DFT results

β-Si₃N₄(0001) functionalized with NH₂ at 6.0/nm² and NH at 6.0/nm², band of the rock of CH3 bonded to N (mixed with the antisymmetric deformation of CH3 bonded to N; the highest in wavenumber of 3 such; 2 modes per cell) at the reacting site after the step N-H* + SiMe2(NMe2)2 → N-SiMe(NMe2)2* + CH4, 1.5 nm² cell; PBEsol (remark: such values missed their lab check in r2SCAN+rVV10; the product may have lower forms); harmonic wavenumber (intensity-weighted mean) 1260 cm-1
(2×1) reconstruction of clean Si(001), band of the twist of SiH2 bonded to two Ge (one mode per cell) at the reacting site after the step SiH2(g) → SiH2* (at neighbouring atoms of two dimers in one row (bare Ge and bare Ge)), 2.4 nm² cell; rev-vdW-DF2 (remark: the product may have lower forms); harmonic wavenumber 539 cm-1
gaseous CoH2F, name: fluorodihydridocobalt; ωB97X-D3(BJ) (remark: a ground state's spin is unsure; a species has a lower, rearranged form); harmonic wavenumber (mode 1 of 6 in ascending order) 560 cm-1; harmonic wavenumber (mode 2 of 6 in ascending order) 576 cm-1; harmonic wavenumber (mode 3 of 6 in ascending order) 662 cm-1; harmonic wavenumber (mode 4 of 6 in ascending order) 732 cm-1; harmonic wavenumber (mode 5 of 6 in ascending order) 2188 cm-1; harmonic wavenumber (mode 6 of 6 in ascending order) 2222 cm-1
hydroxylated monoclinic HfO2(-111), with 2.3 terminal OH and 2.3 bridging OH per nm², band of the bend of OH bonded to two Hf (the 4th highest in wavenumber of 4 such; one mode per cell) at the reacting site before the step (O)2HfCl2* + H2O → (O)2HfCl(OH)* + HCl (earlier: HfCl4 binds at O-H and loses Cl as HCl, then the grafted group loses Cl as HCl to another O-H), 1.3 nm² cell; rev-vdW-DF2 (remark: such values missed their lab check in r2SCAN+rVV10); harmonic wavenumber 743 cm-1
(2×1)-reconstructed Ge(100) surface with each dimer capped by one OH and one H and all OH on the same side of the row, band of the antisymmetric Mo-O stretch of O bonded to Mo (mixed with the bend of OH bonded to Ge; one mode per cell) at the reacting site after the step O-H* + MoO2Cl2 → O-MoO2Cl* + HCl, 1.3 nm² cell; rev-vdW-DF2 (remark: the product may have lower forms); harmonic wavenumber 923 cm-1
hydroxylated (101) face of α-cristobalite SiO₂ with 4.9 OH nm⁻² present as single silanols, band of the antisymmetric N-C stretch of CH3 bonded to N (mixed with the rock of CH3 bonded to N; skeletal bend at HfH bonded to five C, N and O; one mode per cell) at the reacting site after the step O-Hf(C5H5)(NMe2)2* → O-HfH(C5H5)(NMe2)* + MeN=CH2 (earlier: HfCp(NMe2)3 binds at O-H and loses NMe2 as HNMe2), 1.6 nm² cell; r2SCAN+rVV10 (remark: such values missed their lab check in r2SCAN+rVV10; the product may have lower forms); harmonic wavenumber 1181 cm-1
wurtzite GaN [P6₃mc, #186], H–Li defect pair (Hᵢ–Li_{Ga}), charge -1, C3v symmetry, local vibrational mode: the 3rd highest of 6, mostly of atoms other than the defect's H and Li, in a phonon gap; RPBE at r2SCAN's lattice (remark: its lab check passed, but had no case like this); harmonic wavenumber 507 cm-1